Ca2Ge (dicalcium germanide) [Pnma] by r2SCAN+rVV10 → magnetic moment 0.0 μB/atom
Na3Sr3Bi2P (sodium strontium bismuth phosphide) [P-62m] by r2SCAN+rVV10 → magnetic moment 0.0 μB/atom
Ga5P3Te3 [Pmm2] by r2SCAN+rVV10 → magnetic moment 0.0 μB/atom
Cs4RhO5 (cesium rhodium oxide) [I4] by DFT (r2SCAN) (remark: the magnetic order is undecided) → magnetic moment 0.3 μB/atom
La2N2S [C2/c] by r2SCAN+rVV10 → magnetic moment 0.0 μB/atom
Cd4TeSe3 [P-43m] by r2SCAN+rVV10 → magnetic moment 0.0 μB/atom
Y2Ni2Cu [Immm] by DFT (PBEsol) → magnetic moment 0.0 μB/atom
Zr36CrGe17N18 [Amm2] by DFT (PBEsol) (remark: the magnetic order is undecided) → magnetic moment 0.0 μB/atom
TlCuTe [P21/m] by r2SCAN+rVV10 → magnetic moment 0.0 μB/atom
CuAlSeS [I212121] by HSE06+D3 → magnetic moment 0.0 μB/atom
Dy2Cu3Ga intermetallic [Cm] by DFT (r2SCAN) (remark: 4f moments left out) → magnetic moment 0.0 μB/atom
Zr2NbB6 [P6/mmm] by DFT (r2SCAN) → magnetic moment 0.0 μB/atom
Fe4Ni intermetallic [I4/m] by DFT (r2SCAN) → magnetic moment 2.4 μB/atom; vs experimental value: Fe0.8Ni0.2 (alloy): saturation moment per atom = 2.22 μB
Mn3Zn5 intermetallic [Cmmm] by r2SCAN+rVV10 (remark: the magnetic order is undecided) → magnetic moment 0.5 μB/atom
Ta4Mo3Ir intermetallic [Pmmm] by DFT (r2SCAN) → magnetic moment 0.0 μB/atom
Bi7V24AsO72 [C2] by DFT (r2SCAN) → magnetic moment 0.0 μB/atom
Ta3SI4Cl3 [P3m1] by HSE06+D3 → magnetic moment 0.0 μB/atom
Fe4Co intermetallic [I4/mmm] by OFR2 → magnetic moment 2.3 μB/atom
HoBiSe3 (holmium bismuth selenide) [Pnma] by r2SCAN+rVV10 (remark: 4f moments left out) → magnetic moment 0.0 μB/atom
GeAs2 [Pbam] by vdW-DF-cx → magnetic moment 0.0 μB/atom
PrAgOSe [P4/nmm] by hybrid DFT (HSE06) (remark: 4f moments left out) → magnetic moment 0.0 μB/atom
FeB-type TiSi [Pnma] by DFT (r2SCAN) → magnetic moment 0.0 μB/atom
MgZnO2 [I-42d] by r2SCAN+rVV10 → magnetic moment 0.0 μB/atom
Ca12Fe8Zr7SnSi4O48 [P-1] by r2SCAN+U → magnetic moment 0.0 μB/atom
Bi3TeSe6 [P21/m] by r2SCAN+rVV10 → magnetic moment 0.0 μB/atom
Sn15SiS32 [R-3m] by r2SCANh → magnetic moment 0.0 μB/atom
Hf3CN2 [Immm] by DFT (r2SCAN) → magnetic moment 0.0 μB/atom
BiMg2O4 (bismuth magnesium oxide) [Fd-3m] by DFT (r2SCAN) → magnetic moment 0.0 μB/atom
Ag3InI6 (silver indium iodide) [P21] by r2SCAN+rVV10 → magnetic moment 0.0 μB/atom
LiSrYS3 (lithium strontium yttrium sulfide) [Pnma] by DFT (r2SCAN) → magnetic moment 0.0 μB/atom
TbMgGa [P-62m] by r2SCAN+rVV10 (remark: 4f moments left out) → magnetic moment 0.0 μB/atom
Pd3P2S8 (palladium thiophosphate) [P-3m1] by r2SCAN+rVV10 → magnetic moment 0.0 μB/atom